DFT results

formula; symmetry; case; theory; remark; result
Ag₂ZnSiSe₃S; Pmn2₁; -; r²SCAN; -; calculated Eg 1.36 eV
CsVTe₃; C222₁; -; MACE-MPA-0 (machine-learned potential); doubtful: it relaxed to a cell whose proportions differ from the given one's by over 8%; V/N 36.5 A^3/atom
ordered GaP₀.₅Sb₀.₅; Cm; -; PET-OMAD-S (machine-learned potential); -; V/N 23.9 A^3/atom
ordered In₀.₈Al₀.₂Sb; I-4m2; +0.75% shear strain between [110] and [001]; r²SCAN; -; calculated Eg (direct) 0.362 eV
Lu₄N₂TeSSe; Cm; -; GGA-PBEsol; -; "GH 41.75 GPa; Young's modulus (Voigt–Reuss–Hill average) 105.3 GPa; highest zone-center phonon frequency of the computed cell 667.0 cm-1; energy of mixing ΔE_mix (reference states: Lu₄N₂S₂Se and Lu₄N₂Te₂Se, both in space group C2/m) 21.92 meV per atom; VRH Poisson's ratio 0.262; aggregate compressional wave velocity VP 3.914 km/s"
YZrIn2; Fm-3m; -; GGA-PBEsol; without LO-TO splitting; highest Γ-point phonon frequency 161 cm-1
SrAg₂Ga₂; I4/mmm; -; r²SCAN; -; "density 6.722 g cm⁻³; nearest-neighbor distance averaged over all atoms 2.749 Å; length of lattice vector a 4.666 Å; c-axis length 10.05 Å; mean Sr-site bond distance (CN = 16) 3.479 Å"
BaCu2SiSe2Te2; C2; -; r2SCAN+rVV10; -; calculated Eg (direct) 1.309 eV
Y₂CBr₂; R-3m; -; r2SCAN+rVV10; -; calculated Eg (direct) 1.188 eV
LaZrNi2; Amm2; -; r²SCAN; -; "electronic DOS in a window of about ±0.2 eV centered on the Fermi energy 0.770 states/eV per atom; mean Fermi velocity ⟨vF⟩ 3.495 10⁵ m/s; Drude ħω_p (rms average over x, y and z) 3.993 eV; mean ρ0 × λ over crystal directions 12.43 10⁻¹⁶ Ω m²"
VW₂CN₂; C2; at 15 GPa; r²SCAN; -; V/N 9.4 A^3/atom
Ni₂In₂Ge; P-3m1; -; MS2; -; electronic DOS in a window of about ±0.2 eV centered on the Fermi energy 0.350 states/eV per atom